Calculated properties

Compound; Case; Method; Remark; Result
Co at the coincidence interface of Cu(111) with two sheets of 2H-MoS2; solute at an Cu site, 3.1 Å from the interface plane, 1.04 nm² of interface per solute atom, matching 19:12 surface unit cells, rotated 6.6°, MoS2 at -0.2% and -0.2% strain; r2SCAN+rVV10; "not checked against measurements; an idealized interface, with no sites tried inside the MoS2"; E_seg relative to a substitutional site in bulk Cu (negative if bound) -0.03 eV
amorphous In-Ga-Zn-O (In:Ga:Zn = 4:1:1); "O atom (neighbours Ga at 1.83 Å (which has 4 O), In at 2.06 Å (5 O), In at 2.11 Å (5 O); 2.66 Å from the defect) at an O vacancy (charge +2; the missing O was bonded to 2 In and 1 Ga; nearest metals In at 2.3 Å, Ga at 2.6 Å, In at 2.8 Å, Zn at 3.0 Å and In at 3.8 Å)"; HSE06 on r2SCAN geometries; "such values missed their lab check; a learned potential made the glass"; "¹⁷O NMR quadrupolar coupling parameter C_Q 5.58 MHz; EFG asymmetry parameter η 0.25"